DFT results

| compound | symmetry | case | method | Bader charge of the In atom in charge state +1 [e] |
|---|---|---|---|---|
| MgZnO2 | Pmc21 | In on Zn's site, an ordered alloy | r2SCAN meta-GGA | 1.83 |